OH-terminated monoclinic HfO2(-111) (2.3 terminal and 2.3 bridging OH nm⁻²), reaction [C4H9S]* + HfCl4 → Cl* + [C4H9S]HfCl3* at a full inhibitor layer of butanethiol (bound by BuSH + OH* → C4H9S* + H2O; 3.8 per nm²), supercell area of 1.31 nm² by optB88-vdW//r2SCAN+rVV10 (remark: not checked against measurements) → energy of the separated products relative to the separated reactants 0.57 eV